{"compound": "Y2Pt4InAl", "space_group": "P-3m1", "method": "r2SCAN meta-GGA", "11 component of the elastic stiffness tensor in Voigt notation [GPa]": 202, "12 component of the elastic stiffness tensor in Voigt notation [GPa]": 133, "13 component of the elastic stiffness tensor in Voigt notation [GPa]": 99.5, "33 component of the elastic stiffness tensor in Voigt notation [GPa]": 177, "44 component of the elastic stiffness tensor in Voigt notation [GPa]": 53.5, "14 component of the elastic stiffness tensor in Voigt notation [GPa]": 7.9}